First-principles data

r2SCAN predicts that a N atom occupying an O lattice site (site 4 of 8) in V2WNbO8 (Cm) (substituted fraction x = 1/24) has a substitutional energy of 2.85 eV.
r2SCAN gives Ca2Pt4ZnSi3 (P-4m2) a unit-cell edge length a of 4.200 Å and a lattice parameter c of 9.988 Å.
rev-vdW-DF2 predicts that VMo4 (C2/m) has a calculated E_g of 0.00 eV.
HSEsol predicts that the (001) PtSrH4 surface (Immm) (film thickness 7.0 Å) has an ionisation energy of 6.84 eV.
HSE06 predicts that the (100) CuTi2H2 surface (I4/mmm) (film thickness 7.8 Å) has a density of states N(E) averaged over approximately E_F ± 0.2 eV of 0.354 states/eV per atom.
MGGAC predicts that Si substituting for O (site 1 of 2) in CaNi4O8 (R-3m) (1 in 16) (remark: doubtful: the moment doesn't fit the electron count, so bands are partly filled on this k-mesh) has a total spin magnetic moment of the cell of 8.801 μ_B and a highest spin moment of any atom of 1.690 μ_B.
PET-OMat-S (machine-learned potential) gives a Sb atom occupying a Ti lattice site in B2 CoTi (substituted fraction x = 1/16) a substitutional energy of 0.36 eV.
HSE06 predicts that NiZr6Si5 (C2/m) (near configuration) (remark: doubtful: it includes the strain energy of another functional's geometry) has a pair interaction energy E_int (negative values indicate attraction) of 1.298 eV.